amorphous Si3N4, surface groups: 4.3 NH2/nm² + 4.3 NH/nm², reaction [C2H3O2]* + MoO2(acac)2 → acac* + [C2H3O2]MoO2(acac) (MoO2(acac)2 = bis(acetylacetonato)dioxomolybdenum) at a full inhibitor layer of acetic acid (bound by AcOH + NH2* → C2H3O2* + NH3; 4.3 per nm²), simulation cell cross-section 1.16 nm²; ωB97M-V//r2SCAN+rVV10 (remark: not checked against measurements; a higher saddle may lie on the way; from a constrained structure, not a true saddle; its edge-sharing tetrahedra may be unusually reactive; one patch of a glass that a learned potential made; the slab has a lower form); transition-state energy (relative to the separated reactants): 1.92 eV; activation barrier (from the adsorbed state): 3.03 eV